Simulation summary

Formula & Space group & Functional & Remark & Result \\
\hline
Pt₃Ag₅ & Cmmm & DFT (PBEsol) & - & ΔEf 0.0 eV/atom \\
V2MoSi & Ama2 & r2SCAN meta-GGA & doubtful: two programs disagree under PBEsol & real part of the complex refractive index at 589 nm 4.377; Im(ñ) at 589 nm 3.824 \\